Simulation summary

Q: What does RPBE//rev-vdW-DF2 give for Ru(CO)₄ adsorbed on the Ru(0001) surface precovered with 5.0 × 10^14 O atoms/cm² (1.59 nm² cell) (remark: the same calculation in rev-vdW-DF2 missed its lab check on clean surfaces; a ligand is bound by another atom than usual; an adsorbed state may be short-lived; it may split as it lands; the clean surface's cell may differ in width)?
A: The ΔΔE_ads vs. clean surface (positive = weaker binding) is 0.55 eV.

Q: What does r2SCAN give for an In atom (with a share of the trapped electrons; neighbours O at 2.10, 2.14 and 2.15 Å; nearest metal Zn at 2.63 Å; 2.47 Å from the defect) at interstitial H (charge -1; as a hydroxyl; nearest metals Zn at 2.4 Å, In at 2.5 Å, Zn at 2.7 Å, In at 2.8 Å and In at 3.0 Å) in a-In–Ga–Zn–O with cation ratio In:Ga:Zn = 4:1:1 (remark: such values missed their lab check, which had only other elements; a learned potential made the glass; it may ionize in a larger cell; metals trap two of the electrons, and in HSE06 such forms are almost never as stable as charge +1)?
A: The ¹¹⁵In C_Q is -331 MHz and the quadrupolar asymmetry parameter ηQ is 0.34.

Task: estimate the r2SCAN ΔSCF result for a substitutional Se dopant adjacent to Ni in an interstitial position in c-Si (charge +2, atom: Se with 1 Ni at 2.33 Å and 4 Si at 2.45 to 2.68 Å, part of the defect) (remark: such values missed their lab check, which had only other elements; one k-point can split like atoms by about 0.3 eV; less sure, as charge may have moved towards the hole).
Answer: Se 3d binding energy minus that of selenium substituting for silicon in charge state 0 1.05 eV and final-state relaxation contribution to the Se 3d BE shift (reference: Se on the Si sublattice at charge 0) 0.06 eV

Task: estimate the RPBE//r2SCAN+rVV10 result for the reaction O-Mn(EtCp)* + H2 → O-MnH* + EtCpH (co-reactant's ligand exchange; following O-H* + Mn(EtCp)2 → O-Mn(EtCp)* + EtCpH; the grafted Mn is bonded to one O and one OH of the surface) on silanol-terminated SiO₂(101) in the α-cristobalite structure, αOH = 4.9 OH/nm² (single silanols only) (1.63 nm² cell) (remark: not checked against measurements).
Answer: E_ads before reaction (negative = bound) 0.12 eV, reaction energy ΔE, separated reactants → separated products 0.61 eV, E_rxn with the gaseous product still adsorbed, relative to the separated reactants 0.51 eV and E_des (product) 0.10 eV

Q: What does LAK on r2SCAN geometries give for a Ga atom (bonded to 4 O; 3.39 Å from the defect) at an O vacancy with one H 3.7 Å away (charge -1; as H on metal; the missing O was bonded to 1 In, 1 Ga and 2 Zn; the metals nearest to the vacant site are Ga at 1.2 Å, Ga at 1.7 Å, Ga at 2.8 Å, Zn at 3.0 Å and In at 3.3 Å) in amorphous InGaZnO₄ generated with a cooling rate of 3 K/ps (remark: such values missed their lab check; a learned potential made the glass; it may ionize in a larger cell; metals trap two of the electrons, and in HSE06 such forms are almost never as stable as charge +1)?
A: The ⁷¹Ga NMR quadrupolar coupling parameter C_Q is -10.8 MHz.

Q: What does r2SCAN on HSE06 geometries give for a N substitutional on O adjacent to a Zr substitutional on Hf in ferroelectric orthorhombic HfO₂ (charge 0, spin 1/2, on the O site with 3 Hf at a mean 2.10 Å, about C1 symmetry, nucleus: O with 3 Hf at 2.04 to 2.14 Å, 2.81 Å from the atom with the most spin) (remark: the electron may be partly the host's own; in a test radical the isotropic part was over 25% off the all-electron value)?
A: The ¹⁷O A_iso is -10.5 MHz and the A_dip(¹⁷O) (A∥ = A_iso + 2A_dip) is -4.43 MHz.

Task: estimate the r2SCAN+rVV10 result for the band of the scissor of CH2 bonded to C and Zn (one mode per cell) at the reacting site after the step ZnEt2 → ZnEt* + Et* on clean Ir(111) surface (1.0 nm² cell) (remark: such values missed their lab check in r2SCAN+rVV10; noisy force constants; the product may have lower forms).
Answer: band position (harmonic approximation) 1435 cm^-1

Q: What does binary-encounter-Bethe (BEB) theory on G0W0 levels//ωB97X-D3(BJ) give for gaseous Rh(CO)(PH3) (name: carbonyl(phosphine)rhodium) (remark: not checked against measurements)?
A: The σ_ion (total, electron impact, 50 eV) is 15.1 Å², the σ_ion (total, electron impact, 70 eV) is 15.7 Å², the σ_ion (total, electron impact, 100 eV) is 15.2 Å², the σ_ion (total, electron impact, 200 eV) is 12.1 Å², the σ_ion (total, electron impact, 500 eV) is 7.19 Å² and the σ_ion (total, electron impact, 1000 eV) is 4.38 Å².